Simulation summary

At the r2SCAN+rVV10 level, monoclinic (P21/c) ZrO$_{2}$ where Y occupies 3.12% of the cation sites and H occupies 1.56% of the anion sites (stress-free, one quasi-random Zr31YO63H cell) shows an orientationally averaged static dielectric constant, clamped cell of 19.4, a lowest principal static dielectric constant at constant strain of 16.0, an intermediate principal low-frequency dielectric constant at constant strain, ionic plus electronic of 20.4 and a largest principal static dielectric constant at fixed strain of 21.9.

At the r2SCAN+rVV10 level, tetragonal (P42/nmc) HfO2 with Sr on 3.12% of the cation sites, compensating vacancies on 1.56% of the O sites and uncompensated vacancies on 3.12% of the O sites (stress-free, one quasi-random Hf31SrO61 cell) (remark: this method missed its lab check; the tetragonal cell is distorted, and is tetragonal only on average) shows an orientationally averaged static dielectric constant, clamped cell of 28.0, a lowest principal static dielectric constant at constant strain of 21.2, an intermediate principal low-frequency dielectric constant at constant strain, ionic plus electronic of 28.6 and a largest principal static dielectric constant at fixed strain of 34.1.

At the DFT (r2SCAN) level, polar o-phase Hf$_{0.5}$Zr$_{0.5}$O$_{2}$ (Pca21, No. 29) with Se at an anion-site fraction of 6.25% (stress-free, one quasi-random Hf16Zr16O60Se4 cell) shows an orientationally averaged static dielectric constant, clamped cell of 28.2, a low-frequency dielectric constant along [100], the long axis, at constant strain of 24.2, a low-frequency dielectric constant along [010], clamped cell of 27.2 and a κ along the polar axis c (static, fixed strain) of 33.3.

At the r2SCAN+rVV10 level, aluminum and molybdenum co-doped tetragonal-phase Hf$_{0.5}$Zr$_{0.5}$O$_{2}$ (P42/nmc), at 12.5% and 6.25% of cation sites, respectively (stress-free, one quasi-random Hf13Zr13Al4Mo2O64 cell) (remark: this method missed its lab check; the tetragonal cell is distorted, and is tetragonal only on average) shows an orientationally averaged static dielectric constant, clamped cell of 29.3, a lowest principal static dielectric constant at constant strain of 18.5, an intermediate principal low-frequency dielectric constant at constant strain, ionic plus electronic of 31.0 and a largest principal static dielectric constant at fixed strain of 38.4.

At the DFT (LDA) level, a perovskite BaZrO$_{3}$ supercell of 8 formula units with 1 Zr replaced by Y and 1 H added interstitially (lowest arrangement found, stress-free, space group P1, pseudocubic axes a ≤ b ≤ c, single domain at 0 K and fixed strain) (remark: the same calculation in r2SCAN+rVV10 missed its lab check; the cell is polar, so this may be a frozen ferroelectric's response) shows an average static dielectric constant of 45.0, a static dielectric constant along a of 40.3, a static dielectric constant along b of 52.9 and a total (ionic + electronic) dielectric constant in the c direction of 41.9.

According to DFT (LDA), ZrO$_{2}$ (polar orthorhombic Pca2₁) doped with Na on 6.25% of the cation sublattice and charge-balanced by vacancies on 4.69% of O sites (stress-free, one quasi-random Zr30Na2O61 cell) has an orientationally averaged static dielectric constant, clamped cell of 25.9, a low-frequency dielectric constant along [100], the long axis, at constant strain of 21.8, a low-frequency dielectric constant along [010], clamped cell of 25.3 and a κ along the polar axis c (static, fixed strain) of 30.4.

At the DFT (r2SCAN) level, monoclinic (P21/c) HfO2 with Nd on 6.25% of the cation sites and compensating vacancies on 1.56% of the O sites (clamped to the polar phase's (001) plane at 0% biaxial strain, in its own lowest orientation, one quasi-random Hf30Nd2O63 cell) (remark: not checked against measurements) shows an orientationally averaged static dielectric constant, clamped cell of 18.1, a clamped static out-of-plane κ for the long axis along the film normal and the 2-fold axis in the film plane of 15.5, an ε$_{∞}$ (mean) of 4.55, a lowest principal static dielectric constant at constant strain of 15.2, an intermediate principal low-frequency dielectric constant at constant strain, ionic plus electronic of 19.5 and a largest principal static dielectric constant at fixed strain of 19.8.

According to DFT (PBEsol), a (110) superlattice of perovskite SrTiO3 and SrHfO3 (1 and 3 cation planes in turn, stress-free, space group P21, pseudocubic axes a ≤ b, single domain at 0 K and fixed strain) (remark: not checked against measurements; the cell is polar, so this may be a frozen ferroelectric's response; omits the quantum motion that keeps real SrTiO3 non-polar) has an average static dielectric constant of 35.1, a static ε$_{r}$ normal to the layers of 40.7, a static dielectric constant along a of 38.2, a static dielectric constant along b of 38.4 and a total (ionic + electronic) dielectric constant in the c direction of 28.8.